First-principles data

Task: estimate the r²SCAN result for the (100) surface plane of Pt₃W (Pmmn) (9.1 Å slab).
Answer: average nearest-neighbor distance 2.666 Å, film thickness measured between the outermost atomic centers 6.892 Å and minimum distance between any two atoms 2.608 Å

Q: What does HSE give for the (100) surface of CoVO4 (C2/m) (5.5 Å film)?
A: The average nearest-neighbor distance is 1.755 Å, the film thickness measured between the outermost atomic centers is 4.049 Å and the minimum distance between any two atoms is 1.610 Å.